Calculated properties

With r2SCAN with HSE06 band edges, we obtain for a RuB$_2$ contact on InP(110) (remark: this method failed its lab check) an electron barrier of 0.13 eV and a hole barrier of 1.21 eV.